Computed values

PBEsol on r²SCAN+rVV10 geometries run on free-standing (011) slab of polar orthorhombic (Pca21) HfO₂ with 8 cation layers, polar axis: c, biaxial strain: -3%, adsorbates: none (remark: not checked against measurements; includes the effect of the field from its faces' net charge; it may have no barrier to the lower form; only metastable) finished: surface excess energy per unit area, averaged over both sides and referenced to the equally strained crystal = 2.093 J/m², energy relative to the unstrained bulk monoclinic (P21/c) phase = 706.7 meV per cation
r²SCAN+rVV10 run on free-standing (001) slab of polar orthorhombic (Pca21) ZrO₂ with 6 cation layers, polar direction c, O → 2 F exchanges at a density of 1 per 27 Å² per surface, face signs follow the as-cut polarization (remark: not checked against measurements; the film left that phase as it relaxed, and what it became depends on the search) finished: surface excess energy per unit area, averaged over the top and bottom surfaces and referenced to the crystal and free HF and H₂O at 0 K = -0.017 J/m², E_rel w.r.t. bulk monoclinic P21/c, HF(g) and H₂O(g) at 0 K = 30.0 meV per cation, vacuum-level shift on going from the negatively to the positively polarised face = 0.00 eV